* shorted metal-ferroelectric-metal structure of Pca2_1 Hf0.5Zr0.5O2(001) with W(110) as top and bottom electrodes, film of 8 cation layers, cation-ordered alloy, lattice-matched bcc W, sharp interfaces and one domain, cubic fluorite as the P = 0 reference, first metal plane of the top electrode made of Ti, P up, toward the top interface: HSE06 band edges on the r2SCAN+rVV10 line-up (remark: this method missed its lab check; a band edge is near the Fermi level in r2SCAN+rVV10, so carriers may spill into the film; electrons in the film probably pin an interface's barrier) EC − EF at the interface that the polarisation points away from 1.78 eV, EC − EF at the interface that the polarisation points towards 0.69 eV, hole barrier height for polarization directed away from the interface 3.96 eV, hole injection barrier at the electrode to which the polarization points 5.05 eV
* F-covered Cu(100) at a coverage of 11.8 F atoms/nm², starting from the clean surface, removal of one surface atom as CuF(g), 1.01 nm² supercell: RPBE//r2SCAN+rVV10 (remark: not checked against measurements; a rebuilt layer, which a real surface needn't reach; an upper bound) energy of removal at the most favourable site found, using surface ligands where any are needed 1.92 eV
* InP, O replacing P, charge 0, Td symmetry, local vibrational mode: the only one, 3-fold degenerate, in a phonon gap: r²SCAN (remark: its lab check passed, but had no case like this; may depend on the cell's size and k-points) harmonic wavenumber shift Δν on substituting ¹⁸O for ¹⁶O at the defect's oxygen site -13.0 1/cm
* clean Si(001)-(2×1) apart from the reaction site, reaction Ga(CH3)2* → GaCH3* + CH3* (decomposition of an adsorbed fragment; the group's CH3 moves to a surface Si atom that is three or more bonds from its site, and its Ga atom bonds to a surface Si atom that is two bonds from its site) at the two atoms of one dimer (Si-Ga(CH3)2 and Si-CH3), 2.36 nm² supercell: transition-state theory on RPBE//r2SCAN+rVV10 (remark: r2SCAN+rVV10 missed its lab check on barriers; a state with two lone dangling bonds may have a lower, spin-polarized form; the reference surface relaxed to a lower form) log₁₀ of the first-order rate constant for barrier crossing at 400 °C, in s⁻¹ 9.9, log₁₀ of the first-order rate constant for barrier crossing at 600 °C, in s⁻¹ 10.4, log₁₀ of the first-order rate constant for barrier crossing at 800 °C, in s⁻¹ 10.7, log₁₀ of the first-order rate constant for barrier crossing at 1000 °C, in s⁻¹ 11.0